First-principles data

DFT (r2SCAN) run on SrMgAg2 in P63/mmc finished: E_form = -0.23 eV/atom
r2SCAN+rVV10 run on CdGa4As4S in R3m finished: E_form = -0.50 eV/atom
DFT (r2SCAN) run on Cu2Fe3S10 in P1 finished: E_form = -0.34 eV/atom
DFT (r2SCAN) run on AuInO2 in P63/mmc finished: E_form = -1.17 eV/atom
rev-vdW-DF2 run on Bi2OS2 in P4/nmm finished: E_form = -0.75 eV/atom
DFT (r2SCAN) run on LaSc2S4 in Pnma finished: E_form = -2.32 eV/atom
DFT (r2SCAN) run on Dy2Ni2Cd3 in Cmmm finished: E_form = -0.36 eV/atom
r2SCANh run on Li3B3As2O9 in P21/c finished: E_form = -2.04 eV/atom
hybrid DFT (HSE06) run on Ag2CdGeTe3S in Cm finished: E_form = -0.29 eV/atom
DFT (r2SCAN) run on MnCo3Ga4 in P4/mmm finished: E_form = -0.18 eV/atom
r2SCAN+rVV10 run on BiSb7Te12 in C2/m finished: E_form = -0.15 eV/atom
DFT (r2SCAN) run on Ca2PdCu in P21/m finished: E_form = -0.43 eV/atom
r2SCAN+rVV10 run on Sb2TeSe2 in R-3m finished: E_form = -0.19 eV/atom
r2SCAN+rVV10 run on Ag2S in Cmcm finished: E_form = -0.11 eV/atom; vs experiment: Ag2S (acanthite, P21/c): formation enthalpy = -32 kJ/mol (298.15 K)
r2SCANh run on dolomite-type BaTi(BO3)2 in R-3 finished: E_form = -3.08 eV/atom
r2SCAN+rVV10 run on FeNbTe3 in P21/m finished: E_form = -0.36 eV/atom
PBE0 run on orthorhombic YVO3 finished: E_form = -3.31 eV/atom
HSE06+D3 run on Cu2MgSiSe2S2 in Pmn21 finished: E_form = -0.74 eV/atom
r2SCAN+rVV10 run on Cu2MgGeTe4 in I-42m finished: E_form = -0.31 eV/atom
r2SCAN+rVV10 run on NaBiTe2 in I41/amd finished: E_form = -0.59 eV/atom
r2SCAN+rVV10 run on ThZrSb in I4/mmm finished: E_form = -0.80 eV/atom
rev-vdW-DF2 run on ZrSnSe4 in P2/m finished: E_form = -0.80 eV/atom
DFT (r2SCAN) run on CaSnSiO5 in C2/c finished: E_form = -2.75 eV/atom
DFT (r2SCAN) run on AgTeO3 in P21/m finished: E_form = -0.82 eV/atom